Computed values

optB88-vdW run on rhombohedral TiBiRu2O6 (space group R3) (remark: doubtful: it includes the strain energy of another functional's geometry) finished: alloy formation enthalpy from the R3c parent compounds BiRuO3 and TiRuO3 = 95.09 meV/atom